DFT results

At the r2SCAN level, tetragonal Ti3V2Zn (#123) shows a magnitude of CQ(Zn) of 3.88 MHz and a position of the highest-frequency peak in the zinc NQR spectrum of 1.16 MHz.
According to r2SCAN, Rb3NaBe2F8 (P-3m1) has a magnitude of CQ(Be) of 0.255 MHz and a position of the highest-frequency peak in the beryllium NQR spectrum of 0.128 MHz.
According to r²SCAN+rVV10, orthorhombic NaLiTe (#62) has a magnitude of CQ(Li) of 0.011 MHz, a position of the highest-frequency peak in the lithium NQR spectrum of 0.006 MHz, an EFG tensor eigenvalue Vzz for Te of 1.98 ×10²¹ V/m² and a Te quadrupolar asymmetry parameter ηQ of 0.97.
According to r2SCAN, hexagonal Ti2Cr3Si (#194) has a magnitude of CQ(Cr) of 10.0 MHz, a position of the highest-frequency peak in the chromium NQR spectrum of 5.77 MHz, an EFG tensor eigenvalue Vzz for Si of -2.92 ×10²¹ V/m² and a Si quadrupolar asymmetry parameter ηQ of 0.00.
At the r2SCAN level, monoclinic CsRb3Mg2Pb2 (#6) shows a magnitude of CQ(Mg) of 17.7 MHz and a position of the highest-frequency peak in the magnesium NQR spectrum of 5.30 MHz.
At the r2SCAN level, zavaritskite (BiOF) shows a magnitude of CQ(O) of 1.03 MHz, a position of the highest-frequency peak in the oxygen NQR spectrum of 0.308 MHz, an EFG tensor eigenvalue Vzz for F of -3.06 ×10²¹ V/m² and a F quadrupolar asymmetry parameter ηQ of 0.00.
According to r2SCAN, orthorhombic ZrMnNi (#74) has a magnitude of CQ(Mn) of 18.4 MHz, a position of the highest-frequency peak in the manganese NQR spectrum of 5.51 MHz, an EFG tensor eigenvalue Vzz for Ni of -1.20 ×10²¹ V/m², a Ni quadrupolar asymmetry parameter ηQ of 0.32, a magnitude of CQ(Ni) of 4.71 MHz and a position of the highest-frequency peak in the nickel NQR spectrum of 2.39 MHz.
According to r2SCAN, monoclinic Y3GeOS (#11) has a magnitude of CQ(O) of 0.274 MHz, a position of the highest-frequency peak in the oxygen NQR spectrum of 0.082 MHz, an EFG tensor eigenvalue Vzz for S of 0.55 ×10²¹ V/m², a S quadrupolar asymmetry parameter ηQ of 0.36, a magnitude of CQ(S) of 0.930 MHz and a position of the highest-frequency peak in the sulfur NQR spectrum of 0.475 MHz.
According to r2SCAN, orthorhombic CaMg14Bi (#38) has a magnitude of CQ(Bi) of 463 MHz and a position of the highest-frequency peak in the bismuth NQR spectrum of 74.0 MHz.
At the r2SCAN level, KSbClF3 (Pbca) shows a magnitude of CQ(Sb) of 459 MHz, a position of the highest-frequency peak in the antimony NQR spectrum of 138 MHz, an EFG tensor eigenvalue Vzz for Cl of -1.08 ×10²¹ V/m², a Cl quadrupolar asymmetry parameter ηQ of 0.47, a magnitude of CQ(Cl) of 2.13 MHz and a position of the highest-frequency peak in the chlorine NQR spectrum of 1.10 MHz.
According to r²SCAN+rVV10, SrMgSnBr6 (P42nm) has a magnitude of CQ(Mg) of 1.43 MHz, a position of the highest-frequency peak in the magnesium NQR spectrum of 0.390 MHz, an EFG tensor eigenvalue Vzz for Sn of -1.70 ×10²¹ V/m² and a Sn quadrupolar asymmetry parameter ηQ of 0.37.
At the r2SCAN level, rhombohedral Ca2MnIr3 (#166) shows a magnitude of CQ(Mn) of 61.9 MHz and a position of the highest-frequency peak in the manganese NQR spectrum of 18.5 MHz.